We ran RPBE//rev-vdW-DF2 on Ru(acac)2(CO)₂* ⟶ Ru(CH₃C(O)CHC(CH₂)O)(acac)(CO)₂* + H* over Ru(101̄5) at a precoverage of 5.9 O nm⁻² (1.69 nm² cell, acac: acetylacetonate) (remark: the layer rearranges into a higher form than its reference, and a lower one may exist; the search may have missed a lower arrangement of the layer; the reactant is unbound in this method, so this means little) and found that its activation barrier from the adsorbed reactant is 1.36 eV. When a Ge-on-P substitution (Ge_P) in cubic GaP (charge 0, spin 1/2, about C1 symmetry, nucleus: P with 4 Ga at 2.35 to 2.37 Å, 3.83 Å from the atom with the most spin) is calculated with r2SCAN on HSE06 geometries (remark: sensitive to the k-mesh; the isotropic part lacks core polarization), the isotropic ³¹P hyperfine coupling a is 20.3 MHz and the axial ³¹P hyperfine coupling b (A∥ = a + 2b) is 11.5 MHz. We ran PBEsol on HSE06 geometries on a Cr-on-Al substitution (Cr_Al) in alpha-Al₂O₃ [R3̄c, #167] (charge -2, spin 5/2, about C3 symmetry, nucleus: Al with 6 O at 1.78 to 2.02 Å, 3.01 Å from the atom with the most spin, mean of 3 alike) (remark: the isotropic part lacks core polarization) and found that its isotropic ²⁷Al hyperfine coupling a is 1.48 MHz and its axial ²⁷Al hyperfine coupling b (A∥ = a + 2b) is 0.68 MHz. When H in an interstitial position next to an O self-interstitial (Hᵢ–Oᵢ) in cubic Y₂O₃ [Ia3̄, #206] (charge +1, C1 symmetry, local vibrational mode: the 3rd highest of 4, mainly a stretch of O-O) is calculated with HSE06 at r2SCAN's lattice (remark: its lab check passed, but had no case like this; the structure may be metastable in r2SCAN), the harmonic wavenumber is 998 cm-1. We ran RPBE on Mn segregant at the N-terminated Rh(111)/TiN(111) coincidence interface (A = 1.00 nm² per solute, coincidence lattice of 16:13 surface meshes, azimuthal rotation 13.9°, TiN strained by -0.4% and -0.4%) (remark: the same calculation in r2SCAN missed its lab check; an idealized interface, with no sites tried inside the TiN) and found that its Rice-Wang change in the work of separation per solute atom (negative if embrittling) (solute on the Rh fracture surface) is 0.42 eV. We ran PBE0-D3(BJ)/SMD//B3LYP-D4 on the hydrolytic cleavage by H₃O⁺(aq) of the Si–O bond in Si(OH)₃-OH (plus 4 explicit H2O, etchant conc. 1 M, proceeding associatively) (remark: this method missed its lab check; probably too high, as the hydronium must stay beside the bond) and found that its Gibbs energy of the reactant complex relative to the separated reactants (25 °C) is 22.5 kJ/mol, its Gibbs energy of the intermediate relative to the separated reactants (adduct, 25 °C) is 63.4 kJ/mol, its Gibbs energy of the second transition state relative to the separated reactants (Si-O breaks and 2 H transfers, 25 °C) is 67.4 kJ/mol and its Gibbs energy of the product complex relative to the separated reactants (25 °C) is 13.5 kJ/mol. When a Zn atom (bonded to 4 O; to 5 O without the defect; 3.01 Å from the defect) at an O vacancy holding two H (charge 0; as two H on metals; the missing O was bonded to 2 Ga and 1 Zn; nearest metals Ga at 1.8 Å, Zn at 2.0 Å, Zn at 3.0 Å, Zn at 3.1 Å and Ga at 3.2 Å) in non-crystalline Ga-Zn oxide of metal composition Ga:Zn = 1:1 is calculated with r2SCAN (remark: such values missed their lab check; a learned potential made the glass; includes a lasting rearrangement of the glass), the quadrupole coupling C_Q of ⁶⁷Zn is 35.8 MHz and the field-gradient asymmetry η is 0.20. When an O atom (bonded to 1 In and 2 Ga at 1.81 to 2.30 Å) in amorphous In-Ga oxide (In:Ga = 1:5) (defect-free, quenched sample 3) is calculated with r2SCAN with semicore states (remark: such values missed their lab check; a learned potential made the glass), the quadrupole coupling C_Q of ¹⁷O is 5.67 MHz. We ran r2SCAN+rVV10 on the band of the Ru-C stretch of CH bonded to two C and Ru (2 modes per cell) at the reacting site before the step O-Ru(EtCp)* + N2H4 → O-Ru(NHNH2)* + EtCpH (earlier: Ru(EtCp)(dmpd) binds at O-H and loses dmpd as Hdmpd; dmpd = 2,4-dimethylpentadienyl) on α-cristobalite SiO₂(101) slab bearing 4.9 single silanols (≡Si-OH) per square nanometer of surface (supercell cross-section 1.6 nm²) (remark: such values missed their lab check in r2SCAN+rVV10; less sure, as it couples to atoms that were held) and found that its harmonic wavenumber of the band's lowest mode is 431 cm-1, its harmonic wavenumber of the band's highest mode is 465 cm-1, its harmonic wavenumber (as seen by a field normal to the surface) is 431 cm-1 and its harmonic wavenumber (as seen by a field parallel to the surface) is 464 cm-1. We ran r2SCAN+rVV10 on B1-phase AlN with Li occupying 8.33% and V occupying 8.33% of cation sites (no applied stress, one SQS realization with cell contents Al₄₀Li₄V₄N₄₈) (remark: not checked against measurements) and found that its lattice constant a is 4.051 Å. We ran HSE06 on a C-on-S substitution (C_S) in ordered ZnSe₀.₂₅S₀.₇₅ [P4̄3m, #215] (ordered alloy) and found that its zero phonon line (hole capture at charge -2) is 1.83 eV, its relaxation energy (hole capture at charge -2) is 0.56 eV, its mean phonon energy (hole capture at charge -2) is 26 meV, its lower bound on the Huang Rhys factor (hole capture at charge -2) is 21.8, its classical barrier to nonradiative capture (hole capture at charge -2) is 0.72 eV and its emission peak if radiative (hole capture at charge -2) is 1.27 eV. When an As atom (in AsH; bonded to H, and to N and Si of the surface) of reacted AsH3 (split into AsH (on N and Si), H (on Si) and H (on N)) on clean β-Si₃N₄(0001) surface (areal coverage of 0.67 per square nanometer) is calculated with HSE06 ΔSCF on r2SCAN+rVV10 geometries (remark: its lab check passed, but had no case like this; the surface is metastable, as it has a lower form; its calibration, in a metal, may not carry over; other products may be lower), the core-level As 3d5/2 binding energy (from the vacuum level of the adsorbate-free surface, calibrated to one measured line) is 47.78 eV. We ran RPBE//rev-vdW-DF2 on CHC* on tetragonal MoSi₂(110) (Mo/Si termination) (remark: the same calculation in rev-vdW-DF2 missed its lab check) and found that its formation energy (against CH4(g) and H2(g)) is 3.32 eV. We ran r2SCAN on r2SCAN+rVV10 geometries on a C atom (bonded to 3 H and C) of intact adsorbed BuPO3H2 on hydroxylated monoclinic ZrO₂ (1̄11) facet with 4.5 μ-OH groups per nm² (areal coverage of 0.75 per square nanometer) (remark: at best metastable, as a reacted form is lower) and found that its Bader charge of C (ground state) is -0.03 e, its Bader charge of C (with the core hole, counting its charge) is -1.10 e and its adsorbate's gain of Bader electrons with the core hole (which overstates the charge transfer) is 0.06. When the aqueous cleavage of the Si-H bond of Si(SiH3)3-H (a cluster model of silicon) by F⁻ (no further explicit waters, etchant at 1 mol/L, associative path) is calculated with r2SCAN-D4/SMD//B3LYP-D4 (remark: this method missed its lab check; no saddle was found, so a constrained structure stands in for it; in ωB97M-V/SMD it lies below a neighboring minimum, so is no barrier from that side; with so few waters the separated reactants lie too high, so the etchant seems too reactive), the Gibbs energy of the second transition state relative to the separated reactants (Si-H breaks, 25 °C) is 64.9 kJ/mol. When the reaction in water in which H₂O₂, acting with HF, oxidizes the Ge–Si bond of GeH₂(OH)-SiH₃ (a molecular model of SiGe) (3 extra explicit H2O, preassociated etchant at 1 mol/L, multistep oxidation) is calculated with LC-ωPBE-D3(BJ)/SMD//B3LYP-D4 (remark: this method missed its lab check), the Gibbs energy of the reactant complex relative to the separated reactants (25 °C) is 16.4 kJ/mol, the Gibbs energy of the intermediate relative to the separated reactants (with the bond whole, 25 °C) is 37.6 kJ/mol, the Gibbs energy of the second transition state relative to the separated reactants (Ge-O forms, Si-O forms, Ge-Si breaks, O-O breaks and 2 H transfers, 25 °C) is 119.1 kJ/mol and the Gibbs energy of the product complex relative to the separated reactants (25 °C) is -434.3 kJ/mol.